Calculated properties

[r2SCAN molecular dynamics] bare wurtzite ZnO(10-10), recoil ejection of Zn from the surface, one trajectory, Zn atom with 3 Zn-O bonds to the surface, 0.34 Å down from the highest atom, given 10.81 eV at 50° from the outward surface normal, random unshadowed azimuth, cell area 1.34 nm², T = 0 K (remark: may be off, as the trajectory didn't conserve energy well): magnetic moment within the Zn's atomic spheres (at 14.52 fs) = 0.00 μB, magnetic moment within the Zn's atomic spheres (at 29.77 fs) = 0.00 μB, magnetic moment within the Zn's atomic spheres (at 45.56 fs) = 0.34 μB, magnetic moment within the Zn's atomic spheres (at 65.9 fs) = 0.32 μB, magnetic moment within the Zn's atomic spheres (at 94.42 fs) = 0.20 μB, magnetic moment within the Zn's atomic spheres (at 127.39 fs) = 0.09 μB